Computed values

Crystal	Case	Theory	Remark	Result
InGaZnO4 in the amorphous state	O atom (bonded to 1 In and 2 Zn; to 1 In and 3 Zn without the defect; 3.69 Å from the defect) at an O vacancy (charge +2; the missing O was bonded to 1 In, 1 Ga and 1 Zn; nearest metals In at 1.7 Å, Zn at 2.1 Å, Zn at 3.0 Å, Ga at 3.1 Å and Ga at 3.4 Å)	LAK on r2SCAN geometries	such values missed their lab check; a learned potential made the glass; includes a lasting rearrangement of the glass	¹⁷O C_Q 2.90 MHz
amorphous InGaZnO_x (In/Ga/Zn molar ratio 3/1/1)	O atom (bonded to 4 In at 2.13 to 2.39 Å), defect-free, quenched sample 4	r2SCAN with semicore states	such values missed their lab check; a learned potential made the glass	¹⁷O C_Q 1.16 MHz
amorphous In-Ga-Zn oxide (In:Ga:Zn = 4:2:3)	O atom (bonded to 2 In, 1 Ga and 1 Zn at 1.93 to 2.18 Å), defect-free, quenched sample 6	LAK on r2SCAN geometries	such values missed their lab check; a learned potential made the glass	¹⁷O C_Q 3.06 MHz
amorphous gallium-zinc oxide (5:1 Ga:Zn)	O atom (bonded to 4 Ga; to 3 Ga without the defect; 3.47 Å from the defect) at an O vacancy holding one H (charge -1; as H on metal; the missing O was bonded to 3 Ga; nearest metals Ga at 1.5 Å, Ga at 1.7 Å, Ga at 2.1 Å, Ga at 3.2 Å and Ga at 3.4 Å)	LAK on r2SCAN geometries	such values missed their lab check; a learned potential made the glass; metals trap two of the electrons, and in HSE06 such forms are almost never as stable as charge +1	¹⁷O C_Q -2.68 MHz
amorphous In-Ga-Zn oxide (In:Ga:Zn = 1:2:1)	O atom (bonded to 1 In, 2 Ga and 1 Zn at 1.83 to 2.30 Å), defect-free, quenched sample 1	LAK on r2SCAN geometries	such values missed their lab check; a learned potential made the glass	¹⁷O C_Q 2.13 MHz
Ga2O3 in the amorphous state	O atom (bonded to 3 Ga; 3.96 Å from the defect) (the lower in coupling of 2 such) at an O vacancy (charge +2; the missing O was bonded to 3 Ga; nearest metals Ga at 1.7 Å, Ga at 2.0 Å, Ga at 2.0 Å, Ga at 3.0 Å and Ga at 3.5 Å)	LAK on r2SCAN geometries	such values missed their lab check; a learned potential made the glass; includes a lasting rearrangement of the glass	¹⁷O C_Q 3.90 MHz
amorphous InGaZnO_x (In/Ga/Zn molar ratio 5/1/3)	O atom (bonded to 2 In and 2 Zn; 3.24 Å from the defect) at an O vacancy holding one H (charge +1; as H on metal; the missing O was bonded to 3 In and 1 Ga; nearest metals Ga at 1.8 Å, In at 2.2 Å, In at 2.3 Å, In at 2.3 Å and In at 3.4 Å)	LAK on r2SCAN geometries	such values missed their lab check; a learned potential made the glass	¹⁷O C_Q -2.82 MHz
amorphous InGaZnO_x (In/Ga/Zn molar ratio 1/3/2)	O atom (bonded to 2 Ga and 2 Zn at 1.86 to 2.13 Å), defect-free, quenched sample 5	r2SCAN with semicore states	such values missed their lab check; a learned potential made the glass	¹⁷O C_Q -2.45 MHz
amorphous InGaZnO_x (In/Ga/Zn molar ratio 1/1/4)	O atom (bonded to 1 In and 3 Zn; 3.45 Å from the defect) at interstitial H (charge -1; as a hydroxyl; nearest metals Zn at 2.5 Å, Zn at 2.5 Å, Zn at 2.5 Å, Zn at 2.6 Å and Zn at 3.1 Å)	DFT (r2SCAN)	such values missed their lab check; a learned potential made the glass; metals trap two of the electrons, and in HSE06 such forms are almost never as stable as charge +1	¹⁷O C_Q 2.62 MHz; asymmetry parameter η of the electric field gradient tensor 0.74
amorphous In-Ga oxide (In:Ga = 1:1)	O atom (bonded to 2 In and 1 Ga at 1.86 to 2.14 Å), defect-free, quenched sample 1	DFT (r2SCAN)	such values missed their lab check; a learned potential made the glass	¹⁷O C_Q 4.81 MHz; asymmetry parameter η of the electric field gradient tensor 0.39
amorphous indium-zinc oxide (1:2 In:Zn)	O atom (bonded to 1 In and 3 Zn; 3.72 Å from the defect) at an O vacancy (charge 0; the missing O was bonded to 3 In and 1 Zn; nearest metals In at 1.2 Å, Zn at 2.1 Å, In at 2.3 Å, In at 3.1 Å and In at 3.2 Å)	DFT (r2SCAN)	such values missed their lab check; a learned potential made the glass; the structure isn't a minimum in HSE06; the sign means little, as η is near 1	¹⁷O C_Q 1.93 MHz; asymmetry parameter η of the electric field gradient tensor 0.96
amorphous InGaZnO_x (In/Ga/Zn molar ratio 3/1/2)	O atom (bonded to 1 In and 4 Zn; to 1 In and 3 Zn without the defect; 3.11 Å from the defect) at interstitial H (charge -1; as a hydroxyl; nearest metals Zn at 2.2 Å, In at 2.5 Å, In at 2.7 Å, Ga at 3.3 Å and Ga at 3.3 Å)	LAK on r2SCAN geometries	such values missed their lab check; a learned potential made the glass; the structure isn't a minimum in HSE06; it may ionize in a larger cell; metals trap two of the electrons, and in HSE06 such forms are almost never as stable as charge +1; includes a lasting rearrangement of the glass	¹⁷O C_Q 0.75 MHz